Calculated properties

At the DFT-r2SCAN level, a complex of a missing Si atom and vanadium replacing Si in 4H-SiC (Si h site and Si k site, spin polarization 0 μB at q=+1, 1 μB at q=0, metastable atomic arrangement at q=+1) (remark: the same atoms are lower as another defect; the spin is unsure; may be a broken-symmetry spin state; one charge would lose its carrier to a band; such values missed their lab check) shows a PL FWHM (0 K, electron capture, initial charge +1) of 0.35 eV.